DFT results

Q: What does TASK on r²SCAN geometries give for crystalline ZnSe (F-43m) containing 6.25 Cu_Zn impurities per hundred Zn sites (1.4×10²¹ cm⁻³) (periodic array of neutral dopants, at the undoped r2SCAN lattice, no spin-orbit coupling) (remark: not checked against measurements; its carriers are neither clearly free nor bound; the valence band edge is ill-defined)?
A: The shift on doping of the lowest level into which the valence band edge splits (minority spin) is -0.426 eV, the spectral weight of the lowest level into which the valence band edge splits (minority spin) is 28 %, the shift on doping of the second-lowest level into which the valence band edge splits (minority spin) is 0.396 eV and the spectral weight of the second-lowest level into which the valence band edge splits (minority spin) is 70 %.

Q: What does r²SCAN give for zinc-blende SiC (3C, F-43m) with 3.12% Mn substitution on the Si sublattice (1.5×10²¹ dopants/cm³) (periodic array of neutral dopants, at the undoped r2SCAN lattice, no spin-orbit coupling) (remark: not checked against measurements)?
A: The shift on doping of the lowest level into which the valence band edge splits (majority spin) is -0.182 eV, the spectral weight of the lowest level into which the valence band edge splits (majority spin) is 82 %, the shift on doping of the second-lowest level into which the valence band edge splits (majority spin) is 1.349 eV and the spectral weight of the second-lowest level into which the valence band edge splits (majority spin) is 10 %.

Q: What does TASK on r²SCAN+rVV10 geometries give for 2H-MoSe2 (P63/mmc) with Fe on 4.17% of the Mo sites (6.7×10²⁰ cm⁻³) (bulk layered crystal, periodic array of neutral dopants, at the undoped r2SCAN+rVV10 lattice, site symmetry mm2, no spin-orbit coupling) (remark: not checked against measurements; another form is close in energy, and other methods may prefer it)?
A: The shift on doping of the lowest level into which the valence band edge splits (majority spin) is -0.301 eV, the spectral weight of the lowest level into which the valence band edge splits (majority spin) is 34 %, the shift on doping of the second-lowest level into which the valence band edge splits (majority spin) is 0.091 eV and the spectral weight of the second-lowest level into which the valence band edge splits (majority spin) is 58 %.

Q: What does r²SCAN give for 4H-SiC (P63mc) with Zn on 2.78% of the C sites (1.3×10²¹ cm⁻³) (periodic array of neutral dopants, site beside 4 Si (hexagonal), at the undoped r2SCAN lattice, site symmetry 3m, no spin-orbit coupling) (remark: not checked against measurements; another form is close in energy, and other methods may prefer it)?
A: The shift on doping of the lowest level into which the valence band edge splits is -0.152 eV, the spectral weight of the lowest level into which the valence band edge splits is 81 %, the shift on doping of the second-lowest level into which the valence band edge splits is 2.042 eV and the spectral weight of the second-lowest level into which the valence band edge splits is 12 %.

Task: estimate the HSE06 on r²SCAN geometries result for heavily selenium-doped β-Ga2O3 (C2/m) with dopants occupying 5.56% of the oxygen sites (3.2×10²¹ atoms/cm³) (periodic array of neutral dopants, site beside 3 Ga (1 of them tetrahedral), at the undoped r2SCAN lattice, no spin-orbit coupling) (remark: not checked against measurements; the valence band edge is ill-defined).
Answer: shift on doping of the lowest level into which the valence band edge splits -0.215 eV, spectral weight of the lowest level into which the valence band edge splits 62 %, shift on doping of the second-lowest level into which the valence band edge splits 1.291 eV and spectral weight of the second-lowest level into which the valence band edge splits 21 %

Task: estimate the r²SCAN result for heavily Te-doped AlN (P6₃mc) at a doping level of 6.7×10²⁰ cm⁻³ (1.39% of N replaced) (periodic array of neutral dopants, at the undoped r2SCAN lattice, site symmetry m, no spin-orbit coupling) (remark: not checked against measurements; the valence band edge is ill-defined).
Answer: shift on doping of the lowest level into which the valence band edge splits (minority spin) -0.106 eV, spectral weight of the lowest level into which the valence band edge splits (minority spin) 78 %, shift on doping of the second-lowest level into which the valence band edge splits (minority spin) 0.524 eV and spectral weight of the second-lowest level into which the valence band edge splits (minority spin) 17 %

Q: What does TASK on r²SCAN geometries give for In2O3 (Ia-3) with Br on 4.17% of the O sites (1.9×10²¹ cm⁻³) (periodic array of neutral dopants, at the undoped r2SCAN lattice, no spin-orbit coupling) (remark: not checked against measurements)?
A: The shift on doping of the lowest level into which the valence band edge splits is -0.080 eV, the spectral weight of the lowest level into which the valence band edge splits is 9 %, the shift on doping of the second-lowest level into which the valence band edge splits is -0.027 eV, the spectral weight of the second-lowest level into which the valence band edge splits is 62 %, the shift on doping of the third-lowest level into which the valence band edge splits is 0.083 eV and the spectral weight of the third-lowest level into which the valence band edge splits is 8 %.

Q: What does LAK on r²SCAN geometries give for BAs (space group F-43m) doped with Zn to 1.1×10²¹ cm⁻³ (3.12% substitution of B) (periodic array of neutral dopants, at the undoped r2SCAN lattice, no spin-orbit coupling) (remark: not checked against measurements)?
A: The shift on doping of the lowest level into which the valence band edge splits is -0.982 eV, the spectral weight of the lowest level into which the valence band edge splits is 14 %, the shift on doping of the second-lowest level into which the valence band edge splits is 0.270 eV and the spectral weight of the second-lowest level into which the valence band edge splits is 83 %.